Calculated properties

a-In–Ga–Zn–O with cation ratio In:Ga:Zn = 10:1:1, 17 O atoms (those within 4 Å of the defect) at an O vacancy holding two H (charge 0; as two H on metals; the missing O was bonded to 2 In and 1 Ga; nearest metals In at 1.8 Å, In at 2.1 Å, Ga at 2.9 Å, In at 3.2 Å and In at 3.5 Å) by r2SCAN (remark: not checked against measurements; a learned potential made the glass) → mean initial-state O 1s binding-energy shift (relative to the same atoms without the defect) 0.00 eV
a-In–Ga–Zn–O with cation ratio In:Ga:Zn = 2:3:1, 12 O atoms (those within 4 Å of the defect) at interstitial H (charge -1; as H on metal; nearest metals Ga at 1.6 Å, Ga at 2.3 Å, Ga at 2.5 Å, Ga at 2.7 Å and Ga at 3.0 Å) by r2SCAN (remark: not checked against measurements; a learned potential made the glass; usually not the lowest form at this charge; without the cell's charged background, about 0.2 eV higher per unit of positive charge) → mean initial-state O 1s binding-energy shift (relative to the same atoms without the defect) -0.16 eV
a-In–Ga–Zn–O with cation ratio In:Ga:Zn = 4:1:1, 19 O atoms (those within 4 Å of the defect) at an O vacancy with one H 3.2 Å away (charge -1; as H on metal; the missing O was bonded to 2 In, 1 Ga and 1 Zn; the metals nearest to the vacant site are Ga at 1.5 Å, In at 1.9 Å, In at 2.1 Å, Ga at 3.7 Å and In at 3.8 Å) by r2SCAN (remark: not checked against measurements; a learned potential made the glass; it may ionize in a larger cell; metals trap two of the electrons, and in HSE06 such forms are almost never as stable as charge +1; includes a lasting rearrangement of the glass; without the cell's charged background, about 0.2 eV higher per unit of positive charge) → mean initial-state O 1s binding-energy shift (relative to the same atoms without the defect) -0.05 eV